r2SCAN+rVV10 predicts that the ligand transfer F* + SiHCl(CH3)2 → H* + SiFCl(CH3)2, which hands H to a top Zr atom (originally bonded to 5 F and 3 O) on fluorinated monoclinic ZrO2(-111), with 18.0 F per nm² (1.33 nm² cell) (remark: the starting site has a lower form; the surface is metastable, as it has a lower form) has a H-Zr distance at the transition state (a bond that the reaction forms) of 1.88 Å, a Si-F distance at the transition state (a bond that the reaction forms) of 1.75 Å, a Si-H distance at the transition state (a bond that the reaction breaks) of 1.87 Å, a F-Zr distance at the transition state (a bond that the reaction breaks) of 2.18 Å and a lower bound on the transition state's imaginary frequency of 57 cm-1.